DFT results

BaAuScTe3 in Cmcm was studied in r²SCAN, where its E_f equals -1.31 eV per atom.